First-principles data

Zr6ON2 [Pnnm] by DFT-r2SCAN → spread of SC gap Δ(k) over the FS, r2SCAN 48 %, intrinsic coherence length ξ0 40 nm, clean-limit London penetration depth (r2SCAN) 112 nm, twice the first moment of the Eliashberg function α²F(ω) in r2SCAN 539 meV², logarithmic moment ω_log of the Eliashberg spectral function at the r2SCAN level 23.2 meV
Sc₃Ti₅N₈ [R3̄m, #166] by DFT-r2SCAN → spread of SC gap Δ(k) over the FS, r2SCAN 61 %, r2SCAN superconducting coherence length in the clean limit 134 nm, clean-limit London penetration depth (r2SCAN) 47 nm, twice the first moment of the Eliashberg function α²F(ω) in r2SCAN 1037 meV², ω_log 34.1 meV
PdPb₃Bi₂ [P4/mmm, #123] by DFT-r2SCAN → spread of SC gap Δ(k) over the FS, r2SCAN 30 %, r2SCAN superconducting coherence length in the clean limit 77 nm, clean-limit London penetration depth (r2SCAN) 47 nm, twice the first moment of the Eliashberg function α²F(ω) in r2SCAN 45 meV², logarithmic moment ω_log of the Eliashberg spectral function at the r2SCAN level 4.4 meV
Nb₂B₂C [P3̄m1, #164] by DFT-r2SCAN → spread of SC gap Δ(k) over the FS, r2SCAN 41 %, r2SCAN superconducting coherence length in the clean limit 74 nm, clean-limit London penetration depth (r2SCAN) 51 nm, twice the first moment of the Eliashberg function α²F(ω) in r2SCAN 1234 meV², logarithmic moment ω_log of the Eliashberg spectral function at the r2SCAN level 31.8 meV, thermodynamic critical field Hc at 0 K 68 mT
Sc₆O₅N [Pmmm, #47] by DFT-r2SCAN → spread of SC gap Δ(k) over the FS, r2SCAN 76 %, r2SCAN superconducting coherence length in the clean limit 40 nm, London penetration depth λL in the clean limit 43 nm, twice the first moment of the Eliashberg function α²F(ω) in r2SCAN 863 meV², logarithmic moment ω_log of the Eliashberg spectral function at the r2SCAN level 23.7 meV
TiNb₂C₃ [I4/mmm, #139] by DFT-r2SCAN → spread of SC gap Δ(k) over the FS, r2SCAN 59 %, r2SCAN superconducting coherence length in the clean limit 74 nm, clean-limit London penetration depth (r2SCAN) 40 nm, twice the first moment of the Eliashberg function α²F(ω) in r2SCAN 1310 meV², logarithmic moment ω_log of the Eliashberg spectral function at the r2SCAN level 32.1 meV, thermodynamic critical field Hc at 0 K 86 mT
HoYRu₂B₄ [Amm2, #38] by DFT-r2SCAN → spread of SC gap Δ(k) over the FS, r2SCAN 63 %, r2SCAN superconducting coherence length in the clean limit 15 nm, clean-limit London penetration depth (r2SCAN) 180 nm, twice the first moment of the Eliashberg function α²F(ω) in r2SCAN 1048 meV², logarithmic moment ω_log of the Eliashberg spectral function at the r2SCAN level 22.3 meV, thermodynamic critical field Hc at 0 K 92 mT
Zr₂TaNb₆Pb [P4/mmm, #123] by DFT-r2SCAN → spread of SC gap Δ(k) over the FS, r2SCAN 23 %, r2SCAN superconducting coherence length in the clean limit 13 nm, clean-limit London penetration depth (r2SCAN) 77 nm, twice the first moment of the Eliashberg function α²F(ω) in r2SCAN 294 meV², logarithmic moment ω_log of the Eliashberg spectral function at the r2SCAN level 12.4 meV, depairing critical current density in the clean limit 133 MA/cm²
La₅Ni₂Al₃ [Cmcm, #63] by DFT-r2SCAN → spread of SC gap Δ(k) over the FS, r2SCAN 17 %, r2SCAN superconducting coherence length in the clean limit 31 nm, clean-limit London penetration depth (r2SCAN) 138 nm, twice the first moment of the Eliashberg function α²F(ω) in r2SCAN 146 meV², logarithmic moment ω_log of the Eliashberg spectral function at the r2SCAN level 9.4 meV
TaNb6Al [Pmm2] by DFT-r2SCAN → spread of SC gap Δ(k) over the FS, r2SCAN 40 %, r2SCAN superconducting coherence length in the clean limit 57 nm, clean-limit London penetration depth (r2SCAN) 80 nm, twice the first moment of the Eliashberg function α²F(ω) in r2SCAN 212 meV², logarithmic moment ω_log of the Eliashberg spectral function at the r2SCAN level 15.6 meV, depairing critical current density in the clean limit 27 MA/cm²
Ti₂NbWC₄ [P6₃/mmc, #194] by DFT-r2SCAN → spread of SC gap Δ(k) over the FS, r2SCAN 41 %, r2SCAN superconducting coherence length in the clean limit 71 nm, clean-limit London penetration depth (r2SCAN) 84 nm, twice the first moment of the Eliashberg function α²F(ω) in r2SCAN 1194 meV², logarithmic moment ω_log of the Eliashberg spectral function at the r2SCAN level 33.3 meV, depairing critical current density in the clean limit 20 MA/cm²
Ti₂MoC₂ [C2/m, #12] by DFT-r2SCAN → spread of SC gap Δ(k) over the FS, r2SCAN 57 %, r2SCAN superconducting coherence length in the clean limit 144 nm, clean-limit London penetration depth (r2SCAN) 70 nm, twice the first moment of the Eliashberg function α²F(ω) in r2SCAN 794 meV², logarithmic moment ω_log of the Eliashberg spectral function at the r2SCAN level 26.2 meV
Mo₅C₂ [C2/c, #15] by DFT-r2SCAN → spread of SC gap Δ(k) over the FS, r2SCAN 24 %, r2SCAN superconducting coherence length in the clean limit 23 nm, clean-limit London penetration depth (r2SCAN) 74 nm, twice the first moment of the Eliashberg function α²F(ω) in r2SCAN 649 meV², ω_log 19.2 meV
Na₂LiMgB₆C₆ [R3, #146] by DFT-r2SCAN → spread of SC gap Δ(k) over the FS, r2SCAN 123 %, r2SCAN superconducting coherence length in the clean limit 9 nm, clean-limit London penetration depth (r2SCAN) 86 nm, twice the first moment of the Eliashberg function α²F(ω) in r2SCAN 5363 meV², logarithmic moment ω_log of the Eliashberg spectral function at the r2SCAN level 62.1 meV
HfTa2Nb5 [R3m] by DFT-r2SCAN → spread of SC gap Δ(k) over the FS, r2SCAN 23 %, r2SCAN superconducting coherence length in the clean limit 20 nm, clean-limit London penetration depth (r2SCAN) 54 nm, twice the first moment of the Eliashberg function α²F(ω) in r2SCAN 271 meV², logarithmic moment ω_log of the Eliashberg spectral function at the r2SCAN level 13.1 meV, depairing critical current density in the clean limit 174 MA/cm²
Hf₃Ti₂TaN₆ [R3m, #160] by DFT-r2SCAN → spread of SC gap Δ(k) over the FS, r2SCAN 44 %, r2SCAN superconducting coherence length in the clean limit 43 nm, London penetration depth λL in the clean limit 71 nm, twice the first moment of the Eliashberg function α²F(ω) in r2SCAN 1051 meV², logarithmic moment ω_log of the Eliashberg spectral function at the r2SCAN level 29.6 meV